The neutral strontium vacancy (next to 4 F and 5 O) in Sr2FeO3F [No. 107] (28-atom cell) was studied in r2SCAN, where its net spin moment of the cell equals 2 μB and its largest spin moment on one atom equals 3.782 μB.